Crystal & Case & Method & Shortest bond from adsorbate Ni to surface Si [Å] & Ni-P bond length within the adsorbate [Å] & F-P bond length within the adsorbate [Å] \\
\hline
Ni(PF₃) on nickel-terminated δ-Ni₂Si(100) (axes b < a < c) with a pre-existing silicon coverage of 15.3 atoms per nm² & 1.05 nm² cell & rev-vdW-DF2 & 2.17 & 2.08 & 1.58 \\